Computed values

[r2SCAN meta-GGA] Au6PdAl in #139, on the lattice of MgPdAu6: lowest zone-centre optic mode frequency (negative when imaginary) = 41.02 cm^-1